Computed values

PBEsol gives a two-dimensional crystal of Bi$_4$Sb$_4$Se$_3$STe$_8$ an enthalpy of formation of -0.17 eV per atom. WC gives trigonal La$_3$YO$_6$ (space group P3m1) a calculated maximum gap around the Fermi energy of 3.852 eV and a calculated energy gap between occupied and unoccupied states of 3.852 eV.